the (010) GeSi2N4 surface in P21/m (4.4 Å film) was studied in PBE (remark: doubtful: it includes the strain energy of another functional's geometry), where its surface energy σ equals 2.50 J m-2.
Within LDA, the (100) In3GaTe2Se2 surface in C2 (8.2 Å film) (remark: doubtful: it includes the strain energy of another functional's geometry) is found to have a surface energy σ of 0.22 J m-2.
Within PET-OMAD-S (machine-learned potential), the (11-20) WC-type NbN surface (4.4 Å film) is found to have a surface energy σ of 2.85 J m-2.
the (100) WMoC surface in I-4m2 (4.3 Å film) was studied in r2SCAN (remark: doubtful: it includes the strain energy of another functional's geometry), where its surface energy σ equals 2.27 J m-2.
Within MACE-MPA-0 (machine-learned potential), the (11-20) surface of Ga2PSb in P3m1 (4.1 Å film) is found to have a surface energy σ of 0.37 J m-2.
the (100) Z-phase NbCrN surface (7.6 Å film) was studied in RPBE (remark: doubtful: it includes the strain energy of another functional's geometry), where its surface energy σ equals 3.00 J m-2.
Within WC, the (11-20) InAlO3 surface in R3m (9.7 Å film) (remark: doubtful: it includes the strain energy of another functional's geometry) is found to have a surface energy σ of 1.49 J m-2.
Within PBEsol, the (100) WMo3N2 surface in Imm2 (6.3 Å film) is found to have a surface energy σ of 2.37 J m-2.
Within WC, the (0001) phenacite-type Ge3N4 surface (4.7 Å film) (remark: doubtful: it includes the strain energy of another functional's geometry) is found to have a surface energy σ of 2.11 J m-2.
Within PET-OMat-S (machine-learned potential), the (11-20) RhCo surface in R-3m (6.5 Å film) is found to have a surface energy σ of 2.25 J m-2.
Within rev-vdW-DF2, the (100) ferroelectric orthorhombic ZrO2 surface (13.1 Å film) (remark: doubtful: it includes the strain energy of another functional's geometry) is found to have a surface energy σ of 1.57 J m-2. In the lab, ZrO2 (monoclinic, P21/c) shows a mean surface energy of 2.9 J/m² (surface enthalpy, hydrated surface, averaged over facets, calorimetry on nanoparticles).
the (100) Ni2Au surface in C2/m (19.6 Å film) was studied in MACE-MPA-0 (machine-learned potential), where its surface energy σ equals 0.95 J m-2.
Within PBEsol, the (110) GeSiO4 surface in C2221 (10.0 Å film) is found to have a surface energy σ of 1.04 J m-2.
The (001) surface of VF2 in P42/mnm (8.1 Å film) was studied in PET-OMat-S (machine-learned potential), where its surface energy σ equals 1.03 J m-2.
Within PBE+D3(BJ), the (11-20) surface of In4GaP5 in R3m (6.2 Å film) (remark: doubtful: it includes the strain energy of another functional's geometry) is found to have a surface energy σ of 0.84 J m-2.
Within PBE, the (11-20) In2NAs surface in P3m1 (3.9 Å film) is found to have a surface energy σ of 0.20 J m-2.
Within MACE-MPA-0 (machine-learned potential), the (001) W3GeSi5 surface in C2 (13.3 Å film) is found to have a surface energy σ of 1.79 J m-2.
Within PBEsol, the (010) Ta2VC3 surface in Immm (6.5 Å film) is found to have a surface energy σ of 1.69 J m-2.
The (11-20) surface of Al4P3As in R3m (9.8 Å film) was studied in PBE+D3 (remark: doubtful: it includes the strain energy of another functional's geometry), where its surface energy σ equals 1.04 J m-2.
Within PET-OMat-S (machine-learned potential), the (10-10) surface of ReRu in P-3m1 (7.1 Å film) is found to have a surface energy σ of 2.83 J m-2.
The (100) surface plane of stishovite (SiO2) in P42/mnm (10.6 Å film) was studied in PBE, where its surface energy σ equals 0.98 J m-2. When SiO2 (phase not stated) is measured, the mean surface energy is 0.307 J/m² (silica).
the (010) TaWMo surface in Fmm2 (6.9 Å film) was studied in PBE, where its surface energy σ equals 2.92 J m-2.
Within PBEsol, the (110) B1 CsF surface (6.3 Å film) is found to have a surface energy σ of 0.30 J m-2.
Within PBEsol, the (10-10) ThRh2 surface in P63/mmc (16.2 Å film) is found to have a surface energy σ of 1.75 J m-2.
the (110) HfNbC2 surface in P4/mmm (9.1 Å film) was studied in LDA (remark: doubtful: it includes the strain energy of another functional's geometry), where its surface energy σ equals 1.88 J m-2.
Within MACE-MPA-0 (machine-learned potential), the (11-20) Ga3AlN4 surface in P3m1 (6.3 Å film) is found to have a surface energy σ of 1.66 J m-2.
Within PBEsol, the (11-20) surface of CaZn2AsSb in P3m1 (4.3 Å film) is found to have a surface energy σ of 0.55 J m-2.
Within WC, the (11-20) Ga2AlP3 surface in P3m1 (3.8 Å film) (remark: doubtful: it includes the strain energy of another functional's geometry) is found to have a surface energy σ of 0.78 J m-2.
Within PBE, the (11-20) HfZr surface in P-6m2 (6.4 Å film) is found to have a surface energy σ of 1.76 J m-2.
Within LDA, the (001) delta′-Ti2N surface (6.6 Å film) is found to have a surface energy σ of 2.41 J m-2.
Within PET-OMAD-S (machine-learned potential), the (11-20) L11 PtPd surface (8.2 Å film) is found to have a surface energy σ of 2.09 J m-2.
Within SevenNet-0+D3(BJ) (machine-learned potential), the (110) GaSb surface (6.4 Å film) is found to have a surface energy σ of 0.58 J m-2.